Simulation summary

crystal & space group & system & functional & remark & result \\
\hline
MgSc₅Se₆ & C2/m & (010) surface, t_film = 5.7 Å & PBEsol & - & density of states within about 0.2 eV of the Fermi level 0.581 states/eV per atom \\
GaMg₃ & P6̄m2 & - & r²SCAN & doubtful & mean Fermi velocity 9.740 10⁵ m/s \\
BaCuP₃Si₂ & P2₁/m & aluminum-on-silicon substitution, site fraction 1/8 & LDA & doubtful: it includes the strain energy of another functional's geometry & substitution energy 0.14 eV \\
K2NiF4-type Ca₂GeO₄ & - & - & HLE17 & - & theoretical band gap 3.60 eV \\
AuCa₂Pt & P2₁/m & (010) surface, t_film = 4.4 Å & PBEsol & - & work function 3.18 eV \\
Cu₃Ni₃Rh & Cm & - & PBEsol & - & volume 11.4 Å³ per atom \\
InN₃ScY & C2 & lead-on-indium substitution (site 1 of 2), site fraction 1/6 & LDA & doubtful & net spin moment of the cell 0.401 μB; largest spin moment on one atom 0.079 μB \\
Br₆Tl₂Zr & R3̄ & freestanding sheet, 3L & HISS+SOC & - & theoretical band gap 3.99 eV \\